Simulation summary

* AlSCl (P3m1, trigonal): HSE06+D3 cell length a 3.624 Å, lattice parameter c 6.325 Å, density 2.181 g/cm3, mean NN distance 2.150 Å, minimum first-shell distance around Cl 2.075 Å, maximum distance from Cl to its first-shell neighbors 2.075 Å; vs measured: AlSCl (orthorhombic): density = 1.87 g/cm³
* HfTaCu (P4/mmm, tetragonal): HSE06 calculated bandgap energy 0.00 eV